{"formula": "ZrFe12", "sg": "Immm", "case": "neutral Fe monovacancy (site 3 of 3), supercell size: 26 atoms", "xc": "HSE06", "net spin moment of the cell [μB]": 61.22, "largest spin moment on one atom [μB]": 3.108}
{"formula": "Ti4RhCo", "sg": "P4/mmm", "case": "neutral Co-on-Ti antisite (next to 4 Co, 1 Rh and 9 Ti), supercell size: 24 atoms", "xc": "LDA", "remark": "doubtful", "net spin moment of the cell [μB]": 0.001}
{"formula": "HgI2Cl", "sg": "P1", "case": "Te incorporated on the I sublattice (site 3 of 4), site fraction 1/16", "xc": "LDA", "net spin moment of the cell [μB]": 1, "largest spin moment on one atom [μB]": 0.645}
{"formula": "rhombohedral BFO", "sg": "R3c", "case": "Cu incorporated on the Fe sublattice, site fraction 1/8", "xc": "r²SCAN", "net spin moment of the cell [μB]": 3, "largest spin moment on one atom [μB]": 3.877}
{"formula": "Cs6OTe2", "sg": "Fm-3m", "case": "As substituting for Te, 12.5% As", "xc": "BEEF-vdW", "net spin moment of the cell [μB]": 1.003}
{"formula": "Mg2SiO4", "sg": "P-3m1", "case": "H substituting for O (site 1 of 2), 1 in 24", "xc": "r²SCAN", "net spin moment of the cell [μB]": 1, "largest spin moment on one atom [μB]": 0.155}
{"formula": "CaIrO3-type magnesium metagermanate", "case": "Ga incorporated on the Mg sublattice, site fraction 1/6", "xc": "r²SCAN+SOC", "net spin moment of the cell [μB]": 0.924, "largest spin moment on one atom [μB]": 0.419, "largest orbital moment on one atom, in size [μB]": 0.002}
{"formula": "Mo2STe3", "sg": "P-6m2", "case": "neutral Mo vacancy (site 2 of 3), 36-atom cell", "xc": "LDA", "remark": "doubtful", "net spin moment of the cell [μB]": 0.239, "largest spin moment on one atom [μB]": 0.037}
{"formula": "Na3TlI4", "sg": "Cmmm", "case": "Te incorporated on the I sublattice (next to 5 Na and 1 Tl), Te doping level: 12.5%", "xc": "PBEsol", "remark": "doubtful: the moment doesn't fit the electron count, so bands are partly filled on this k-mesh", "net spin moment of the cell [μB]": 0.594, "largest spin moment on one atom [μB]": 0.117}
{"formula": "InAl3As3Sb", "sg": "Pm", "case": "neutral As monovacancy (next to 4 Al), supercell size: 32 atoms", "xc": "r²SCAN", "net spin moment of the cell [μB]": 1, "largest spin moment on one atom [μB]": 0.138}
{"formula": "YSc3In2N6", "sg": "C2", "case": "Hg substituting for In (site 1 of 2), 16.7% Hg", "xc": "PBEsol", "remark": "doubtful", "net spin moment of the cell [μB]": 0.183, "largest spin moment on one atom [μB]": 0.038}
{"formula": "Cs2PSe5", "sg": "P-1", "case": "Te incorporated on the P sublattice, site fraction 1/4", "xc": "r²SCAN+D3(BJ)", "net spin moment of the cell [μB]": 1, "largest spin moment on one atom [μB]": 0.237}
{"formula": "Y4OsBr4", "sg": "C2/c", "case": "Co incorporated on the Os sublattice, site fraction 1/4", "xc": "r²SCAN+rVV10", "net spin moment of the cell [μB]": 1, "largest spin moment on one atom [μB]": 1.580}
{"formula": "La2CdZnAs2O2", "sg": "P-4m2", "case": "neutral As-on-Zn antisite, supercell size: 32 atoms", "xc": "r²SCAN+D3(BJ)-ATM", "remark": "doubtful: the moment doesn't fit the electron count, so bands are partly filled on this k-mesh", "net spin moment of the cell [μB]": 0.778, "largest spin moment on one atom [μB]": 0.247}
{"formula": "CsLiCd3O4", "sg": "Cm", "case": "neutral Cd monovacancy (site 1 of 3), supercell size: 27 atoms", "xc": "LDA", "net spin moment of the cell [μB]": 2, "largest spin moment on one atom [μB]": 0.616}
{"formula": "BeZnSeTe", "sg": "R3m", "case": "Bi substituting for Se, 1 in 7", "xc": "LDA", "remark": "doubtful: the moment doesn't fit the electron count, so bands are partly filled on this k-mesh", "net spin moment of the cell [μB]": 0.814, "largest spin moment on one atom [μB]": 0.137}
{"formula": "CoPtF6", "sg": "P-31c", "case": "Cr incorporated on the Co sublattice, Cr doping level: 25%", "xc": "r²SCAN+rVV10", "net spin moment of the cell [μB]": 11, "largest spin moment on one atom [μB]": 2.688}
{"formula": "half-Heusler TiPtGe", "case": "Ru incorporated on the Ti sublattice, site fraction 1/8", "xc": "PBEsol", "remark": "doubtful: the cell isn't fully relaxed", "net spin moment of the cell [μB]": 0.000, "largest spin moment on one atom [μB]": 0.000}
{"formula": "fergusonite-type europium tantalate", "case": "N incorporated on the O sublattice (3-fold site), site fraction 1/16", "xc": "HSEsol", "net spin moment of the cell [μB]": 23, "largest spin moment on one atom [μB]": 5.971}
{"formula": "zircon-type LuVO4", "sg": "I41/amd", "case": "Ni substituting for V, 1 in 6", "xc": "r²SCAN+rVV10", "net spin moment of the cell [μB]": 3, "largest spin moment on one atom [μB]": 1.467}
{"formula": "calcite-type ferric borate", "sg": "R-3c", "case": "Mn incorporated on the Fe sublattice, site fraction 1/8", "xc": "AM05", "net spin moment of the cell [μB]": 1, "largest spin moment on one atom [μB]": 3.796}
{"formula": "strontium metavanadate", "sg": "C2/m", "case": "Ag incorporated on the Sr sublattice, site fraction 1/6", "xc": "SOGGA11", "net spin moment of the cell [μB]": 1, "largest spin moment on one atom [μB]": 0.399}
{"formula": "cubic BZO", "sg": "Pm-3m", "case": "Co incorporated on the Zr sublattice, site fraction 1/8", "xc": "OFR2", "remark": "doubtful", "net spin moment of the cell [μB]": 1, "largest spin moment on one atom [μB]": 0.698}
{"formula": "Mg2Cd3SSe4", "sg": "Imm2", "case": "As incorporated on the Se sublattice (next to 1 Cd and 3 Mg), site fraction 1/12", "xc": "r²SCAN", "net spin moment of the cell [μB]": 1, "largest spin moment on one atom [μB]": 0.419}